Simulation summary

- KAgAu2Zn2 (Cmmm): r2SCAN net spin moment 0.00 Bohr magnetons per atom